Calculated properties

We ran r2SCAN on ScNiAl₄ [Cmcm] and found that its net magnetization is 0.00 μB/atom.

We ran r2SCAN on LiInSiTe4 [I-4] and found that its mean atomic volume is 32.6 Å^3/atom.

We ran r2SCAN+U on V₈O₉ [P1̄] and found that its largest atomic magnetic moment is 2.12 μ_B, its saturation magnetization is 0.00 T and its ferromagnetic stabilization energy relative to the lowest competing magnetic order is -237.1 meV per magnetic atom.

We ran r2SCAN on half-Heusler NbIrSn and found that its density is 11.24 g cm⁻³, its formation energy with respect to competing phases is -241 meV/atom and its atomisation energy per atom is 6.26 eV atom⁻¹.

We ran HSE06 on TaI₄Br [C2/c] and found that its calculated VBM–CBM gap is 1.99 eV.

When Zr₂NiP₂ [P6₃/mmc] is calculated with HSE06, the calculated VBM–CBM gap is 0.00 eV.

When NaCaAu [F4̄3m] is calculated with r2SCAN, the mean atomic volume is 28.6 Å^3/atom.

We ran r2SCAN on Rb₂TcOF₄ [Cmcm] and found that its mean atomic volume is 18.9 Å^3/atom.

When K2NiVCl6 [I4/m] is calculated with r2SCAN+rVV10, the mean atomic volume is 22.4 Å^3/atom.

We ran r2SCAN+U on Rb₂Co₃F₁₂ [P1̄] (remark: the magnetic order is undecided) and found that its net magnetization is 0.00 μB/atom.

We ran PBE on V₅B₄S₄ [P2/m] and found that its bulk modulus is 146 GPa.

When KMn₄O₈ [C2/m] is calculated with r2SCAN+U+rVV10, the calculated VBM–CBM gap is 0.65 eV.